DFT-r2SCAN predicts that tetragonal BeHgPb2As4 (I-42m, no. 121) has an average DOS within approximately ±0.2 eV of the Fermi level of 0.105 states/eV per atom.
BLYP predicts that tetragonal Li2SrSnTe4 (I-42m, no. 121) (remark: doubtful: it relaxed to a cell whose proportions differ from the given one's by over 8%) has an atomic volume of 36.0 A^3/atom.
DFT-PBEsol gives tetragonal BaAg2SiSe4 (I-42m, no. 121) a ΔHf of -0.77 eV atom⁻¹.
HSEsol+SOC gives tetragonal Fr2RbH3 (I4/mmm, no. 139) (biaxially strained by -3% in the (100) plane) a computed Eg of 2.79 eV.
LAK gives Ba2MgO2I2 (I4/mmm) a computed direct band gap of 4.067 eV.
r2SCAN+rVV10 gives tetragonal TiWIr6 (P4/mmm, no. 123) an average DOS within approximately ±0.2 eV of the Fermi level of 0.322 states/eV per atom.
DFT-r2SCAN predicts that CaGa2SiN4 (I-42m) (at 6 GPa) has a volume strain εV of -4.026 %.
GFN1-xTB (tight binding) gives MgPb3Se3Te (R3m) a C44 of 20.64 GPa, a Hill-averaged Poisson ratio of 0.325, an isotropic aggregate VP of 3.138 km/s, a polycrystalline shear wave velocity of 1.596 km/s and a Debye temperature from elastic wave velocities of 175.6 K.
PET-OMat-S (machine-learned potential) predicts that orthorhombic Sc2AlP (Cmcm, no. 63) (remark: without LO-TO splitting) has a highest Γ-point phonon frequency of 401 cm⁻¹.
DFT-r2SCAN predicts that Fe3SnAl2 (P4/mmm) (remark: doubtful: it relaxed to a cell whose proportions differ from the given one's by over 8%) has an average DOS within approximately ±0.2 eV of the Fermi level of 0.652 states/eV per atom, a spin polarization near EF of -64.16 %, a C11 of 106.9 GPa, a C12 of 113.3 GPa, a C13 of 59.88 GPa and a C33 of 195.0 GPa.
DFT (LDA) gives trigonal AlAsSiSe (P3m1, no. 156) a hole effective mass (harmonic mean over directions) of 0.323 m_0.
PBEsol+DMFT gives GdYMn2Fe2Si4 (C222) a largest paramagnetic-state d-shell local moment at long times of 2.024 μ_B and an instantaneous d-shell moment (maximum over sites) of 2.611 μ_B.
PET-OMat-S (machine-learned potential) gives L12 Mg3In (Pm-3m) a lowest ω_opt(Γ) (< 0 if imaginary) of 122.7 cm⁻¹.
GW (G0W0@r2SCAN) gives rhombohedral CuYTe2 (R3m, no. 160) (lattice parameters set to CuInTe2 values) a computed direct band gap of 1.073 eV.
TASK gives K2MgH3F (Immm) a computed Eg of 6.33 eV.
DFT (LDA) predicts that tetragonal TiRu2P2 (I4/mmm, no. 139) has an average DOS within approximately ±0.2 eV of the Fermi level of 0.520 states/eV per atom.
DFT-HSE06 gives tetragonal K2SrSnTe4 (I-42m, no. 121) a computed direct band gap of 1.737 eV.
DFT (LDA) predicts that tetragonal SrMg2PtGe (I4mm, no. 107) has an atomic volume of 21.5 A^3/atom.
DFT-r2SCAN gives rhombohedral In5B2NSb6 (R3m, no. 160) a ΔHf of 0.19 eV atom⁻¹.
r2SCAN+rVV10 gives monoclinic Nb8NiRu3 (C2/m, no. 12) a ΔHf of -0.13 eV atom⁻¹.
r2SCAN+rVV10 predicts that orthorhombic SrCaNi2Zn (Imm2, no. 44) has a ΔHf of -0.11 eV atom⁻¹.
DFT-HSE06 predicts that monoclinic BAl2N3 (Cc, no. 9) has a computed Eg of 4.19 eV.
DFT-PBEsol gives tetragonal ZrCoNiSi2 (I-4m2, no. 119) (+2% uniaxial strain parallel to [001]) (remark: without LO-TO splitting) a highest Γ-point phonon frequency of 498 cm⁻¹.
DFT-r2SCAN predicts that orthorhombic MgHgBeS3 (Imm2, no. 44) (under biaxial strain of -4.5% in the (001) plane, other dimensions fixed) (remark: without LO-TO splitting) has a highest Γ-point phonon frequency of 588 cm⁻¹.